First-principles data

| crystal | symmetry | theory | net magnetization [μ_B/atom] |
|---|---|---|---|
| BaLaTa2N5 | P4/mmm | r2SCAN meta-GGA | 0.00 |